Simulation summary

DFT (PBEsol) predicts that La₂TaAsO₈ in Cm, monoclinic has an average distance between La and its 8 nearest neighbours of 2.545 Å.